First-principles data

1. spinel Mg2GeO4, Al replacing Mg (AlMg): the study of a defect (r2SCAN, against HSE06's band edges, with one trapped carrier's self-interaction removed) defect's formation energy in mid-gap, under the growth that favours it -0.57 eV